DFT results

Pt5Cu7 (space group P3m1, No. 156) by OFR2 → near-Fermi-level density of states (DOS, window half-width ≈ 0.4 eV) 0.536 states/eV per atom
Nb16CuPt (space group Cmmm, No. 65) by r2SCAN meta-GGA → near-Fermi-level density of states (DOS, window half-width ≈ 0.4 eV) 0.942 states/eV per atom, E_mix (ref. Nb8Pt and Nb8Cu, both Fmmm) 1.017 meV per atom
Mn4Pd8MgInBi2 (space group C2/m, No. 12) by DFT (PBEsol) → near-Fermi-level density of states (DOS, window half-width ≈ 0.4 eV) 0.455 states/eV per atom, DOS spin polarization near EF -18.55 %, maximum site-projected spin moment 4.030 Bohr magnetons, E_mix (ref. Mn2Pd4InBi and Mn2Pd4MgBi, both R-3m) -1.231 meV per atom
La3Cr2N6 (space group I4/mmm, No. 139) by r2SCAN meta-GGA → near-Fermi-level density of states (DOS, window half-width ≈ 0.4 eV) 0.455 states/eV per atom, DOS spin polarization near EF 83.86 %